Computed values

At the RPBE on r²SCAN geometries level, substitutional In in hafnium metal (P63/mmc, #194) (remark: not checked against measurements) shows a solution energy of In relative to bulk In of -0.27 eV.
According to RPBE-D3//r²SCAN+rVV10, SiHCl3 on Ge(100)(2×1) with a single OH and a single H on each dimer, the OH groups aligned on one side of the row (undissociated, 0.78 molecules/nm²) (remark: not checked against measurements; at best metastable, as a reacted form is lower in r2SCAN+rVV10) has a ΔE_ads (negative means binding) of -0.29 eV.